Simulation summary

Si vacancy near the interface of a HfO2/SiO2 stack on Si(110), 0.8 Å into the Si from interface 1, the upper (110) face of Si against SiO2, at a site bonded to 1 O + 3 Si
functional: r2SCAN
remark: one site in one model; shallow levels aren't counted; includes a wider rearrangement of the stack
charge state stable for all Fermi levels in the Si band gap: 0.00 e